| Compound | Case | Theory | Remark | +1/0 trap level above the valence band edge of amorphous Al2O3 [eV] | 0/-1 trap level above the valence band edge of amorphous Al2O3 [eV] |
|---|---|---|---|---|---|
| O vacancy with added H near the amorphous Al2O3/amorphous SiO2 interface | within non-crystalline Al2O3, 1.2 Å from interface no. 2 | TASK | one site in one model; a metastable level in HSE06; the same calculation in HSE06 missed its lab check | 4.62 | 2.89 |